Simulation summary

melt-quenched amorphous InGaZnO4 (quench rate 270 K/ps), O atom (bonded to 2 In and 1 Zn; 3.75 Å from the defect) at interstitial H (charge -1; as a hydroxyl; nearest metals In at 2.6 Å, In at 2.7 Å, Ga at 2.8 Å, In at 2.8 Å and In at 3.0 Å) by r2SCAN (remark: such values missed their lab check; a learned potential made the glass; metals trap two of the electrons, and in HSE06 such forms are almost never as stable as charge +1; includes a lasting rearrangement of the glass) => nuclear quadrupole coupling constant C_Q of ¹⁷O 4.54 MHz, asymmetry ηQ of the quadrupole coupling tensor 0.58